HBr adsorbed on bare IrO2(110), coverage 0.83 per nm², reacted: split into Br (on Ir) and H (on O), 1 Br-H bond opened | vdW-DF2 (remark: the thin slab distorts) | shortest interfacial Br-Ir bond, adsorbate Br to substrate Ir 2.51 Å